First-principles data

BEEF-vdW run on Ag3Mn3VS8 [R-3m, rhombohedral], ε_biax = +1.5% in the (0001) plane, all other strains zero finished: magnetic moment = 0.86 μB per atom
HISS run on Ba2MnP2O8 [C2/m], +1.6% biaxial strain in the (001) plane, other dimensions held finished: magnetic moment = 0.38 μB per atom
MS-PBEl run on ScHfIrCo [F-43m, cubic], biaxially strained by -1% in the (110) plane finished: magnetic moment = 0.26 μB per atom
LAK run on ordered Hf0.25Zr0.75CoPtIn [P-43m, cubic] finished: magnetic moment = 0.48 μB per atom
DFT-PBEsol run on Co3Pb2Al [I4/mmm], on the lattice of Co3Ga2Al finished: magnetic moment = 0.00 μB per atom
GAM run on NbCo4Pt [F-43m, cubic], ε_biax = +3% in the (001) plane, all other strains zero finished: magnetic moment = 1.10 μB per atom
DFT-PBEsol run on CoNiInSb [Pmma, orthorhombic], ε_biax = +3% in the (100) plane, all other strains zero finished: magnetic moment = 0.19 μB per atom
DFT-PBEsol run on GdMnSi [P4/nmm, tetragonal], biaxially strained by +1% in the (100) plane finished: magnetic moment = 3.07 μB per atom; vs observed: unstrained GdMnSi (PbFCl type, P4/nmm): saturation moment per atom 1.7 μB (77 K, magnetisation)
r2SCAN+rVV10 run on Fe2Pd3Ni3 [Pmmm], -3% biaxial strain in the (001) plane finished: magnetic moment = 1.24 μB per atom
DFT-r2SCAN run on FePdPt2Ni4 [P-4m2, tetragonal], at a pressure of 6 GPa finished: magnetic moment = 0.91 μB per atom
DFT-PBEsol run on Mn3Pt [Pm-3m, cubic], parallel spin alignment (remark: doubtful) finished: magnetic moment = 0.37 μB per atom
vdW-DF2 run on Pb2CuReO6 [Fm-3m] (remark: doubtful: the run may have ended in a false, metastable or unconverged electronic or spin state) finished: magnetic moment = 0.00 μB per atom
DFT-r2SCAN run on CrAu6In [P4/mmm, tetragonal], AFM, alternating (110) planes finished: magnetic moment = 0.00 μB per atom
DFT-r2SCAN run on Fe4Co3MnB4 [Amm2, orthorhombic] finished: magnetic moment = 1.37 μB per atom
DFT-r2SCAN run on CoPtAl6 [R3m, rhombohedral], in the unit cell of CoNiAl6 finished: magnetic moment = 0.17 μB per atom
BLYP run on MnVO4 [Cmmm, orthorhombic] (remark: doubtful) finished: magnetic moment = 0.60 μB per atom